First-principles data

Task: estimate the r²SCAN result for a boron–vacancy defect pair (B_Mg–v_O) in MgO (charge +2, Cs symmetry, local vibrational mode: the highest of 4) (remark: its lab check passed, but had no case like this).
Answer: Δω_harm (¹¹B→¹⁰B at defect B) 42.0 cm^-1 and ¹⁶O → ¹⁸O isotope shift of the harmonic frequency for an O atom 1.40 Å from the defect B atom -9.2 cm^-1